First-principles data

Calculations on the (100) surface of Au3Bi (space group Pmmn) (11.6 Å film) with PBE+D4 (remark: doubtful: it includes the strain energy of another functional's geometry) yield a surface energy σ of 1.13 J/m^2.
Calculations on the (010) face of PdPTe (space group Cm) (9.1 Å film) with DFT (LDA) yield a surface energy σ of 0.84 J/m^2.
With PET-OMat-S (machine-learned potential), we obtain for the (110) face of Fe3CoB2 (space group Fmm2) (5.3 Å film) a surface energy σ of 2.72 J/m^2.
With DFT-PBE, we obtain for the (110) face of CdTe (7.0 Å film) a surface energy σ of 0.22 J/m^2.